With PBEsol, we obtain for Pb$_{2}$MgSn$_{3}$Se$_{6}$ (space group C2/m, No. 12) an energy of formation of -0.6 eV per atom.
With r2SCAN-L, we obtain for Sn2Si3Ge5 (space group R3m) (remark: doubtful: it includes the strain energy of another functional's geometry) an energy of formation of 0.1 eV per atom.
With r2SCAN, we obtain for LiRhF$_{6}$ (space group R$\bar{3}$, No. 148) an energy of formation of -2.0 eV per atom.
With HSE06, we obtain for Ni$_{2}$CuIn (space group P4/mmm, No. 123) (remark: doubtful: it includes the strain energy of another functional's geometry) an energy of formation of -0.1 eV per atom.